(101̄)-oriented TiMn₁₆Si₁₅O₄₈ surface (P1) by r²SCAN -> surface energy γ 0.85 J m-2
(210)-oriented Bi₂Pm surface (Pnma) by r²SCAN -> surface energy γ 0.43 J m-2
(011)-oriented Cu₄Er₃Ge₄ surface (Immm) by r²SCAN -> surface energy γ 1.41 J m-2
(001)-oriented Nb₃InO₉ surface (P2₁/m) by r²SCAN -> surface energy γ 0.98 J m-2
Hg3CdTe4 (P-43m), (100) surface, another cut by r2SCAN+rVV10 -> surface energy γ 0.59 J m-2
(170)-oriented NiNbB₃ surface (Cmcm), spin polarization neglected by GGA-PBEsol -> surface energy γ 2.18 J m-2
(101)-oriented Zn₁₁La surface (I4₁/amd) by r²SCAN -> surface energy γ 1.23 J m-2
(101)-oriented Ti₃PbO₇ surface (P2₁/m) by r²SCAN -> surface energy γ 0.72 J m-2
(011)-oriented Sn₄Ir₃ surface (Pnma) by GGA-PBEsol -> surface energy γ 1.11 J m-2
Zr4CuO2 (Cmcm), (010) surface by r²SCAN -> surface energy γ 1.71 J m-2
(001)-oriented CuPt₂Zr surface (Pmmn) by r²SCAN -> surface energy γ 1.52 J m-2
(100)-oriented barium bromoiodide surface (Pnma) by r2SCAN+rVV10 -> surface energy γ 0.37 J m-2
(0001)-oriented ordered Bi₂Te₁.₅Se₁.₅ surface (R3m) by r2SCAN+rVV10 -> surface energy γ 0.16 J m-2
(100)-oriented AgSbTe surface (C2/m) by r2SCAN+rVV10 -> surface energy γ 0.29 J m-2
(211)-oriented A15 PdV₃ surface (Pm3̄n) by r²SCAN -> surface energy γ 2.45 J m-2
(010)-oriented Cu₅Ni₅Y₂ surface (Pmmm), spin polarization neglected by RPBE -> surface energy γ 1.42 J m-2